Task: estimate the PBEsol result for a (111) film of Mn3Sb (about 9 Å thick, with Ni for the outermost Mn).
Answer: ⟨dNN⟩ 2.522 angstrom, vertical distance between the top and bottom atoms 6.875 angstrom and dNN between a substituted site and the rest of the film 2.486 angstrom